DFT results

added carbon atom in amorphous TiSi, in one cell, at the highest saddle of the easiest endless path, with nearby atoms Si 1.80, Ti 1.99, Ti 2.12, Ti 2.15 Å away by r²SCAN (remark: a learned potential made the glass) -> imaginary vibrational frequency of C in the fixed host (lowest of three modes) 274 cm⁻¹, C vibrational frequency (host atoms fixed, middle of three modes) 507 cm^-1, C vib. freq. (highest of 3, fixed host) 844 cm^-1